{"formula": "pristine AlN(10-10)", "case": "surface Al atom (bonded to 4 N; 0.8 Å below the surface's top heavy atom; one of 6 alike)", "xc": "r2SCAN+rVV10", "shortest bond length Al-N [Å]": 1.83, "longest bond length Al-N [Å]": 1.96}